tin telluride (Sn2Te3) (No. 12) was studied in HSE06, where its density of states within about 0.4 eV of the Fermi level equals 0.418 states/eV per atom.